According to PBEsol+DMFT at 600 K, paramagnetic, VNbSrNaO6 in I4_122 (double counting: following, bands: pbesol, kelvin: 600) has a paramagnet's gap by DMFT of 0.0 eV, a mass enhancement by DMFT of 1.98, an electronic heat capacity coefficient γ by DMFT, per formula unit of 13.8 mJ/(mol K²), a paramagnet's largest lasting local moment along one axis by DMFT of 0.65 μB and a largest instantaneous local moment along one axis by DMFT of 1.58 μB. According to r²SCAN+rVV10, GeIr2O7 in P2_1/c has a formation energy of -1.12 eV per atom. According to r2SCAN, Zn3GaN3 in R3m has a formation energy of -0.16 eV per atom. At the r2SCAN level, AlSbSiO6 in P3 shows a net magnetic moment of 0.00 μB per atom.